Calculated properties

crystal & space group & theory & result \\
\hline
Ca3ZnMnO6 & R-3c & r2SCAN+U & separation of the two highest valence bands in the VBM spin channel 0.00 eV \\
monoclinic Sr2CaNpO6 & P21/c & DFT-r2SCAN & separation of the two highest valence bands in the VBM spin channel 0.00 eV; ΔE to VB top of opposite spin 0.73 eV \\
monoclinic rubidium ozonide & P21 & DFT-r2SCAN & separation of the two highest valence bands in the VBM spin channel 0.88 eV \\
tetragonal LiAc2CoO6 & I4/mmm & r2SCAN+U & separation of the two highest valence bands in the VBM spin channel 0.00 eV \\
trigonal MnPaSbO6 & P-31c & r2SCAN+U & separation of the two highest valence bands in the VBM spin channel 0.04 eV \\
Ra2Cu2VF12 & P-1 & r2SCAN+U & separation of the two highest valence bands in the VBM spin channel 0.03 eV \\
Rb2EuP4O12 & I-4 & DFT-r2SCAN & separation of the two highest valence bands in the VBM spin channel 0.02 eV \\
tetragonal CoMnGaO4 & P4122 & r2SCAN+U & separation of the two highest valence bands in the VBM spin channel 0.00 eV \\
monoclinic Li5OsO6 & C2/m & DFT-r2SCAN & separation of the two highest valence bands in the VBM spin channel 1.34 eV \\
GaPaV2O8 & Cmmm & DFT-r2SCAN & separation of the two highest valence bands in the VBM spin channel 0.13 eV \\
orthorhombic CsMgPuF6 & Imma & DFT-r2SCAN & separation of the two highest valence bands in the VBM spin channel 0.00 eV \\
FrGdSe4 & P4/nbm & r2SCAN+rVV10 & separation of the two highest valence bands in the VBM spin channel 0.63 eV \\
InWOF2 & P4/mmm & r2SCAN+U & separation of the two highest valence bands in the VBM spin channel 0.00 eV \\
AuU(PO4)2 & C2/m & r2SCAN+U & separation of the two highest valence bands in the VBM spin channel 0.00 eV \\
monoclinic BiZnFeO5 & P21/c & r2SCAN+U & separation of the two highest valence bands in the VBM spin channel 0.18 eV \\
triclinic CsFe2SnBr8 & P1 & r2SCAN+U+rVV10 & separation of the two highest valence bands in the VBM spin channel 0.16 eV \\